crystal; space group; theory; result
Al2B2PN3; Pm; PBEsol; "average distance from N to its 2 nearest neighbors 1.649 Å; average distance from P to its 2 nearest neighbors 1.938 Å"
In2AlAsN2; Cm; PBE; "average distance from N to its 2 nearest neighbors 2.014 Å; average distance from As to its 2 nearest neighbors 2.566 Å"